TaNb<sub>5</sub>As<sub>2</sub>P<sub>4</sub> (Imm2, orthorhombic), [001] axis strained uniaxially by -1%; GGA-PBEsol; d<sub>max</sub> from Ta to its first coordination shell 2.542 Å; average strain perpendicular to the loading direction 0.266 %